- ilmenite-type SnCaO₃, for T = 300 K: DFT (r2SCAN) κL 12 W m⁻¹ K⁻¹, isotopically pure κph 13 W m⁻¹ K⁻¹, κL at 100 nm grain size 6.8 W m⁻¹ K⁻¹, lattice heat diffusivity 5.1 mm²/s, isochoric volumetric heat capacity 2.42 MJ/(m³ K), heat-capacity-weighted mean anharmonic linewidth relative to frequency (%) 1.5 [lab value: SnCaO3 (Pnma): thermal conductivity 0.03 W/(cm K) (ceramic, 337.4 K, sample density 5.08 g/cm3, water absorption 0.57%, longitudinal heat flow)]
- Cs2PtCl4 (space group P4/mmm), at 300 K: r2SCAN+rVV10 phononic part of the thermal conductivity for heat flow along the crystallographic a axis 0.75 W m⁻¹ K⁻¹, κL along b 0.75 W m⁻¹ K⁻¹, κ_lat (c axis) 0.96 W m⁻¹ K⁻¹